Computed values

| Formula | Symmetry | Theory | Weight of the conductivity under 0.5 eV by DMFT, as a share of the bands' [%] | Daylight transmittance of a 10 nm film by DMFT [%] | Solar absorptance of a metal's flat surface by DMFT [%] | Absorption coefficient at 633 nm by DMFT [per μm] | Reflectance at 633 nm by DMFT [%] | Paramagnet's gap in DMFT's optics [eV] |
|---|---|---|---|---|---|---|---|---|
| TiLiO₂ | P-4m2 | r2SCAN+DMFT at 600 K with no U on the anions | 83 | 74 | 74 | 18.5 | 16 | 0.0 |